When an O atom (bonded to 2 In, 1 Ga and 1 Zn; 2.82 Å from the defect) at interstitial H (charge -1; as H on metal; nearest metals Zn at 1.6 Å, In at 2.1 Å, Ga at 2.3 Å, Ga at 2.9 Å and Ga at 3.0 Å) in amorphous InGaZnO4 (cooled at 270 K/ps) is calculated with r2SCAN meta-GGA (remark: not checked against measurements; a learned potential made the glass; usually not the lowest form at this charge; without the cell's charged background, about 0.2 eV higher per unit of positive charge; with the core hole its sign may differ), the initial-state O 1s binding-energy shift (relative to its element's mean in the defect-free film) is 0.19 eV and the initial-state O 1s binding-energy shift (relative to the same atom without the defect) is -0.20 eV.